Calculated properties

1. FeCaF$_{6}$ (R$\bar{3}$, #148): DFT (PBEsol) lowest Γ-point phonon frequency excluding acoustic modes (imaginary reported as negative) -159.9 cm⁻¹
2. LaBa$_{3}$O$_{4}$ (C2/m, #12), ε$_{biax}$ = -1.5% in the (001) plane: DFT (PBEsol) lowest Γ-point phonon frequency excluding acoustic modes (imaginary reported as negative) 78.50 cm⁻¹
3. Zr5Co (P4/mmm), +4.5% shear strain between [100] and [001]: DFT (PBEsol) lowest Γ-point phonon frequency excluding acoustic modes (imaginary reported as negative) 60.64 cm⁻¹
4. GaNbO4 (I-4), -1% uniaxial strain along [110]: DFT (PBEsol) lowest Γ-point phonon frequency excluding acoustic modes (imaginary reported as negative) 18.49 cm⁻¹, mean high-frequency relative permittivity 2.462, directionally averaged long-wavelength refractive index 1.569
5. Al$_{2}$Ga$_{2}$P$_{3}$Sb (C2, #5), under an applied pressure of 6 GPa: GFN1-xTB (tight binding) lowest Γ-point phonon frequency excluding acoustic modes (imaginary reported as negative) 52.85 cm⁻¹
6. AlIn$_{2}$ScN$_{4}$ (Cmmm, #65), under an applied pressure of 4.5 GPa: r2SCAN meta-GGA lowest Γ-point phonon frequency excluding acoustic modes (imaginary reported as negative) 113.0 cm⁻¹
7. Ge4SnTe5 (Immm): DFT (PBEsol) lowest Γ-point phonon frequency excluding acoustic modes (imaginary reported as negative) -72.83 cm⁻¹
8. 2H-molybdenum(IV) telluride (P6$_{3}$/mmc, #194), under +1.5% shear between [1$\bar{1}$00] and [0001]: r²SCAN+rVV10 lowest Γ-point phonon frequency excluding acoustic modes (imaginary reported as negative) 23.08 cm⁻¹
9. Sn$_{2}$PtCdO$_{6}$ (Cmmm, #65), uniaxial strain ∥ [001]: +1.5%, transverse dimensions constant: r2SCAN meta-GGA lowest Γ-point phonon frequency excluding acoustic modes (imaginary reported as negative) 61.27 cm⁻¹
10. GaPd$_{2}$La (R$\bar{3}$m, #166), using the LaNi$_{2}$Ga cell parameters: r2SCAN meta-GGA lowest Γ-point phonon frequency excluding acoustic modes (imaginary reported as negative) 112.8 cm⁻¹
11. InSc$_{2}$YN (P4/mmm, #123), uniaxial strain ε = +0.75% along [110]: HSE12 lowest Γ-point phonon frequency excluding acoustic modes (imaginary reported as negative) 114.8 cm⁻¹
12. BiHBr$_{2}$ (P6$_{3}$/mmc, #194), using the YHBr$_{2}$ cell parameters: rVV10 lowest Γ-point phonon frequency excluding acoustic modes (imaginary reported as negative) -45.19 cm⁻¹
13. Bi$_{2}$O$_{2}$Te (bismuth oxytelluride) (I4/mmm, #139), +1.6% (001) biaxial strain, out-of-plane dimension fixed: r2SCAN meta-GGA lowest Γ-point phonon frequency excluding acoustic modes (imaginary reported as negative) -42.24 cm⁻¹
14. 2H-tantalum(IV) selenide (P6$_{3}$/mmc, #194), uniaxial strain ∥ [1$\bar{1}$00]: +1.6%, transverse dimensions constant: rev-vdW-DF2 lowest Γ-point phonon frequency excluding acoustic modes (imaginary reported as negative) 14.33 cm⁻¹
15. Cd$_{7}$SeTe$_{6}$ (R3m, #160): r2SCAN meta-GGA lowest Γ-point phonon frequency excluding acoustic modes (imaginary reported as negative) 16.74 cm⁻¹, average lattice thermal conductivity at 300 K 4.354 W/m-K, basal-plane (⊥ c) lattice thermal conductivity at T = 300 K 4.374 W/m-K, c-axis component of the lattice thermal conductivity tensor at 300 K 4.313 W/m-K, directionally averaged lattice thermal conductivity at 300 K without isotope scattering 4.413 W/m-K
16. C11b Cr2Al (I4/mmm), +2% uniaxial strain along [100], other dimensions held: DFT-LDA lowest Γ-point phonon frequency excluding acoustic modes (imaginary reported as negative) 223.2 cm⁻¹